First-principles data

monoclinic CaN (C2/m)
functional: r²SCAN
average vibrational frequency of the calcium atoms: 216 cm-1
average vibrational frequency of the nitrogen atoms: 418 cm-1

rhombohedral CdGa4Sb4S (R3m)
functional: r2SCAN+SOC
remark: The undoped crystal's own electrons and holes change the coefficient by 10 μV/K or more up to 10¹⁸ per cm³ at 600 K and up to 10¹⁹ at 900 K, and the second set's often at heavier doping and lower temperature too. Those values, of which some even have their sign reversed, hang on the gap, and on giving electrons and holes the same relaxation time. r2SCAN usually makes a gap too narrow. HSE06 gives these bands a gap of 0.55 eV
S_undoped(300 K): -142 uV/K
S_undoped(600 K): -94 uV/K
S_undoped(900 K): -96 uV/K